DFT results

crystal  space group  method  modulus of rigidity (G) [GPa]  Young's modulus of elasticity [GPa]  experiment
TaNi2Os  Pmmn  r2SCAN meta-GGA  100  267  -
C20Sb3O2F5  P1  r2SCAN+rVV10  53  129  -
rock-salt MnO  Fm-3m  r2SCAN meta-GGA  62  165  shear modulus 68.9 GPa (rock salt, single crystal, 303 K, Hill average from single-crystal constants, resonance), Young's modulus 176 GPa (polycrystal, 298 K)
IrLuGe  Pnma  r2SCAN meta-GGA  77  199  -
GaBe4Rh  F-43m  DFT (PBE)  119  287  -
CsTi3Bi5  P6/mmm  r2SCAN+rVV10  18  46  -
Tl2HgSnS4  I-42m  r2SCAN+rVV10  14  37  -
AlBeAu  F-43m  r2SCAN meta-GGA  17.8  51  -